Simulation summary

1. MoCl4 adsorbed on the Mo(321) surface: optB88-vdW//rev-vdW-DF2 (remark: the same calculation in rev-vdW-DF2 missed its lab check on binding energies; some starts fell apart, so it may be short-lived) harmonic free energy of adsorption at 10 Pa and 200 °C -4.49 eV, harmonic free energy of adsorption at 10 Pa and 300 °C -4.21 eV, harmonic free energy of adsorption at 10 Pa and 400 °C -3.93 eV